{"formula": "KNaTaNbO6", "sg": "Pmmm", "xc": "Hartree-Fock", "remark": "doubtful: it includes the strain energy of another functional's geometry", "mixing energy relative to KNaNb₂O₆ and KNaTa₂O₆ in the P4/mmm structure [meV per atom]": 0.116}